Computed values

Al4Au4Ba3 (space group Cmcm, No. 63)
functional: r2SCAN
per-atom electron population of the occupied Ba(5p) states: 6.0
barium 5p band centre (filled states only, Fermi level at zero): -14.11 eV
per-atom electron population of the occupied Au(5d) states: 9.7
gold 5d band centre (filled states only, Fermi level at zero): -5.10 eV
per-atom electron population of the occupied Al(3p) states: 2.7
aluminum 3p band centre (filled states only, Fermi level at zero): -2.99 eV

Ag3SiS4 (space group I-42m, No. 121)
functional: r2SCAN
bare plasma frequency ωpl: 2.00 eV
RMS Fermi velocity: 1.83 ×10⁵ m/s
resistivity–mean free path product (ρλ): 23.8 ×10⁻¹⁶ Ω m²
ħω_p,min: 1.54 eV
max. plasma freq.: 2.19 eV
product of resistivity and electron mean free path along the most favourable axis: 20.3 ×10⁻¹⁶ Ω m²

PbSr2Te3 (space group Immm, No. 71)
functional: r2SCAN + SOC
hole-band spin splitting: 0.00 meV
α (VB spin splitting): 0.00 eV Å
spin splitting ΔCB: 0.00 meV
conduction-band spin-splitting constant α: 0.00 eV Å

CrGeOS (space group Amm2)
functional: r2SCAN+rVV10
per-atom electron population of the occupied Cr(3d) states: 4.5
chromium 3d band centre (filled states only, Fermi level at zero): -2.68 eV
per-atom electron population of the occupied Ge(4s) states: 1.5
germanium 4s band centre (filled states only, Fermi level at zero): -7.26 eV
per-atom electron population of the occupied Ge(4p) states: 1.9
germanium 4p band centre (filled states only, Fermi level at zero): -3.38 eV

Al3CuCa4 (space group Pmm2, No. 25)
functional: r2SCAN
bare plasma frequency ωpl: 3.69 eV
RMS Fermi velocity: 4.98 ×10⁵ m/s
resistivity–mean free path product (ρλ): 19.7 ×10⁻¹⁶ Ω m²
ħω_p,min: 1.29 eV
max. plasma freq.: 4.96 eV
product of resistivity and electron mean free path along the most favourable axis: 12.3 ×10⁻¹⁶ Ω m²

RhCr8 (space group I4/mmm, No. 139)
functional: r2SCAN
ρλ along the worst axis: 23.3 ×10⁻¹⁶ Ω m²

Ir2BaP2 (space group I4/mmm, No. 139)
functional: r2SCAN
450 nm reflectance: 33 %
550 nm reflectance: 38 %
633 nm reflectance: 38 %
650 nm reflectance: 39 %

Cu3SrO4 (space group Cmmm, No. 65)
functional: r2SCAN
C44: 16.8 GPa
C55: 20.6 GPa
C66: 72.2 GPa